First-principles data

With PBEsol on HSE06 geometries, we obtain for the point defect Au_{Ga} in gallium(III) nitride (charge -1, spin 1/2, about C3v symmetry, nucleus: Ga with 4 N at 1.95 to 1.96 Å, 5.19 Å from the atom with the most spin) a quadrupole coupling eQVzz/h of ⁶⁹Ga of 4.31 MHz and a net spin on the atom (in its Voronoi cell) of 0.001 electrons.